Simulation summary

We ran DD-r²SCAN on Ru_Si in 3C-silicon carbide in F-43m, no. 216 (lowest-energy configuration for each charge state) (remark: not checked against measurements) and found that its relaxation volume ΔV_rel of the +1 charge state, Fermi energy at the valence band edge is 4.4 Å3, its V_rel (q = +1, EF = CBM) is 4.1 Å3, its min. slope of formation energy vs. (001) biaxial tensile strain across orientational variants of the defect, q = +1, EF = VBM is -98 meV/%, its maximum dE_f/dε over defect orientations for biaxial tensile strain in the (001) plane, q = +1, EF at the VBM is -68 meV/%, its lowest slope of formation energy vs. tensile strain among defect orientations, uniaxial stress along [110], charge +1, Fermi level at the valence band maximum is -52 meV/% and its upper limit over orientations of the formation energy vs. tensile strain slope, uniaxial stress along [110], charge +1, Fermi energy at the valence band edge is -36 meV/%.